DFT results

triclinic CsSb2S4 (P-1, no. 2)
functional: r²SCAN+rVV10 with independent particles and HSE06's gap
spread of the onset of absorption between polarisations: 0.29 eV
electronic permittivity by independent particles: 7.26
absorption coefficient at 589 nm: 0.00 per μm

tetragonal Mg2HgCdSe4 (I-42m, no. 121)
functional: r²SCAN+rVV10 with independent particles and HSE06's gap
spread of the onset of absorption between polarisations: 0.15 eV
electronic permittivity by independent particles: 5.73
limiting solar efficiency of a film 500 nm thick: 21.6 %
absorption coefficient at 589 nm: 2.01 per μm

monoclinic cesium pentatitanate (C2/m, no. 12), gap: own, wavelength: 589, thickness: 500
functional: r²SCAN with independent particles and r²SCANh's gap
spread of the onset of absorption between polarisations: 0.42 eV
absorption coefficient at 589 nm: 0.00 per μm
limiting solar efficiency of a film 500 nm thick: 0.0 %
electronic permittivity by independent particles: 4.10
Abbe number: 24.8

Cu2NiTeO6 (I212121)
functional: r²SCAN+U with independent particles and r²SCAN+U's gap
spread of the onset of absorption between polarisations: 0.15 eV
electronic permittivity by independent particles: 4.99
absorption coefficient at 589 nm: 5.66 per μm
limiting solar efficiency of a film 30 nm thick: 8.17 %